Calculated properties

According to PBEsol ΔSCF on r2SCAN+rVV10 geometries, a Nb atom (in Cl4Nb; bonded to 4 Cl, and to O and 2 Ir of the surface) of reacted NbCl5 (split into Cl4Nb (on Ir and O) and Cl (on Ir)) on p(2×2)-O/Ir(111) (0.25 ML, fcc hollow) (areal coverage of 0.98 per square nanometer) (remark: its lab check passed, but had no case like this; its calibration, in a metal, may not carry over; other products may be lower; less sure for a transition metal in a compound) has an EB(Nb 3d5/2) (EF = 0, calibrated to one experimental line) of 204.68 eV.